Computed values

With WC, we obtain for orthorhombic niobium titanium tin oxide NbTi₂SnO₈ (Imm2, #44) an atomic volume of 11.4 Å3/atom.